## the gas-phase dissociative ionization e⁻ + Fe(iPr-amd) → Fe⁺ + iPr-amd + 2 e⁻, iPr-amd: N,N'-diisopropylacetamidinato
PBE0-D3(BJ)//ωB97X-D3(BJ) results
remark: not checked against measurements; a ground state's spin is unsure
thermochemical onset at 0 K: 10.58 eV

## gaseous BMe3(C2H4)
PBE0-D3(BJ) results
d_min(B-C), central atom to ligand: 1.569 angstrom
longest boron-carbon distance from centre to ligand: 3.484 angstrom
intrinsic atomic orbital (IAO) charge of the central B atom: 0.41 e
q(B) of the central atom from Bader analysis: 2.01 e

## Ti5Si3 in P63/mcm, Sn migration by the vacancy mechanism, on Ti's site, paired with a vacancy of Ti
RPBE on r2SCAN geometries results
remark: not checked against measurements; an upper bound; activation energies built on it missed their lab check
energy barrier for migration parallel to [001]: 2.36 eV
upper bound on the migration barrier for three-dimensional diffusion: 3.30 eV
energy of the highest solute–vacancy exchange transition state above the lowest-energy solute–vacancy pair: 0.75 eV

## the reaction Ru(CH3C(CH2)C(CH2)CH2)* → Ru* + CH3C(CH2)C(CH2)CH2* on Al-terminated RuAl(100)
harmonic transition-state theory on rev-vdW-DF2 results
remark: this method missed its lab check on barriers; DFT didn't follow the whole path
log10(kf/s⁻¹) at 200 °C: -1.9
log10(kf/s⁻¹) at 300 °C: 0.9
log10(kf/s⁻¹) at 400 °C: 2.8
log10 of the reverse rate constant in s⁻¹ at 300 °C, per site at unit coverages: 6.3

## 8-formula-unit BaTiO₃ perovskite supercell with 1 Si substituted for Ti, stress-free, space group Cm, pseudocubic axes a ≤ b ≤ c, single domain at 0 K and fixed strain
r2SCAN+rVV10 with PBEsol's Born charges and ε∞ results
remark: this method missed its lab check; functionals give different space groups; the cell is polar, so this may be a frozen ferroelectric's response
lowest principal value of the static dielectric constant κ: 20.3
intermediate principal static relative permittivity: 121
largest principal static dielectric constant: 150

## reaction of the OH⁻ anion with Hf(OH)₂F–OHf(OH)₃ (model compound for HfO₂) that cleaves the Hf–O linkage in water, 3 more waters included explicitly, 1 mol dm⁻³ etchant, proceeds by hydrolysis
ωB97M-V/C-PCM//B3LYP-D4 results
remark: this method missed its lab check; the change with temperature is unreliable; the metal has fewer neighbors than in many solids, so may react far more easily than its film; the metal may hold too few waters; ωB97M-V's barriers on metals are below measured ones; forms with a further bridge, which can be much lower, were left out
log10 of the pseudo-first-order Eyring rate constant per bond in s⁻¹ at 80 °C and 1 mol/L etchant: 3.5

## abstraction transition state of HfF₄(g) + H(g) → HfF₃(g) + HF(g), along the doublet reaction coordinate
ωB97X-D3(BJ) results
magnitude of ν_imag: 549 cm^-1
length of the additional Hf-H bond between the two reactants: 2.13 angstrom
MBO(Hf–H) for the additional bond between reactants 1 and 2: 0.53
Hirshfeld charge of the first reactant fragment: -0.10 e
integrated spin density on the atoms of reactant 1: 0.76

## Zn(C₂H₅)Cl(ads) → Zn(C₂H₅)(ads) + Cl(ads) on the Ru(0001) surface
rev-vdW-DF2 results
remark: this method missed its lab check; no saddle, as the path falls straight to the products; a reactant or product has no intact minimum
highest energy on the proposed pathway, relative to the vapor-phase reactant: -1.39 eV